Simulation summary

GdCo2Ge2 (I4/mmm), [001]–[100] shear strain: +3% / MACE-MPA-0 (machine-learned potential) / energy relative to the unstrained structure: 3.640 meV/atom / shear stress: 2.404 GPa
BaCu2AlS4 (I-42m) / SevenNet-0 (machine-learned potential) / lowest q = 0 optical phonon frequency ν_opt (minus sign if imaginary): 58.11 cm-1
InFe5S8 (C2/m) / GGA-PBEsol / electronic density of states near the Fermi level (within about 0.4 eV): 0.786 states/eV per atom / spin polarisation near the Fermi level: -14.20 % / largest local spin magnetic moment μ_spin: 0.944 Bohr magnetons
Hf3TiSe8, sheet / rVV10 / conduction band minimum below the vacuum level: 5.34 eV
La4As2SSe2 (C2/m), -1% uniaxial strain along [010] / CHGNet 0.3.0 (machine-learned potential) / energy relative to the unstrained structure: 0.451 meV/atom / uniaxial stress (tension positive): -0.478 GPa
ZrTaN2 (Pmma) / LAK (remark: doubtful: it includes the strain energy of another functional's geometry) / E_f: -1.39 eV atom⁻¹
CoPd4Al5 (P4/mmm) / MACE-MPA-0 (machine-learned potential) / Hill shear modulus: 52.32 GPa / E_VRH: 141.5 GPa / second-order elastic constant C11: 203.7 GPa / second-order elastic constant C12: 130.9 GPa / second-order elastic constant C13: 146.4 GPa / second-order elastic constant C33: 184.4 GPa
perovskite thallium manganese trifluoride, uniaxial strain ε = +2% along [001] / GGA-PBEsol / net magnetization: 0.00 μB/atom
TaW5Mo4 (P4/mmm), under biaxial strain of +1.5% in the (001) plane / r²SCAN / atomic volume: 16.3 Å³ per atom
CrS2 (Fmm2), on the lattice of VS2 / r²SCAN+D3(BJ) / strong-absorption edge at α = 10 × 10⁴ cm⁻¹: 0.977 eV / R(589 nm): 55.67 % / optical constant n at 589 nm: 3.410 / extinction coefficient k at 589 nm: 3.365 / optical constant n at 193 nm: 1.114 / extinction coefficient k at 193 nm: 1.608
Mn8Ge (I4/mmm), under biaxial strain of +1.6% in the (001) plane / GGA-PBEsol / electronic density of states near the Fermi level (within about 0.2 eV): 1.218 states/eV per atom / energy relative to the unstrained structure: 4.356 meV/atom / avg. in-plane stress (+ = tension): 4.043 GPa
InSbSeTe2 (R3m) / HSE06+D3(BJ) / calculated E_gap: 0.54 eV
Pt3CuAl3 (R3m) / SevenNet-0 (machine-learned potential) (remark: without LO-TO splitting) / highest Γ-point phonon frequency: 441 cm-1
TiVS2Se2 (P-3m1) / rVV10 (remark: doubtful) / MAE (positive for easy axis): -0.042 meV/atom
HgF (I4/mmm), at 1.5 GPa / GW (G0W0 from r²SCAN) / calculated E_g^dir: 4.113 eV
K3InH2F4 (C2/m) / r²SCAN+rVV10 (remark: doubtful) / effective mass of electrons: 1.56 mₑ
La4Au3Ag (Pmm2) / r²SCAN / E_f: -0.74 eV atom⁻¹
W8Re (I4/mmm) / GFN1-xTB (tight binding) (remark: without LO-TO splitting) / highest Γ-point phonon frequency: 195 cm-1
BaMgLaTaO6 (F-43m) / r²SCAN / E_f: -3.38 eV atom⁻¹
Ca6AlGaO2 (Fm-3m) / HSE / calculated E_gap: 0.00 eV
Y2Ag2MgGa2 (P1), atomic ordering with P1 symmetry / r²SCAN / atomic volume: 21.0 Å³ per atom
Mn2CoNi (Cmmm) / PBEsol+DMFT / largest local d moment surviving at long times in the paramagnet: 1.525 Bohr magnetons / max. instantaneous d moment: 2.481 Bohr magnetons / m*/m_band: 2.723
Pt7Co (I4/mmm) / GGA-PBEsol (remark: not the ground state) / E_f: -0.01 eV atom⁻¹
W2Mo2CrN5 (P3m1), P3m1 configuration, 14% heteroatomic pairs / PBEsol+DMFT / largest local d moment surviving at long times in the paramagnet: 1.939 Bohr magnetons / max. instantaneous d moment: 2.676 Bohr magnetons / m*/m_band: 1.936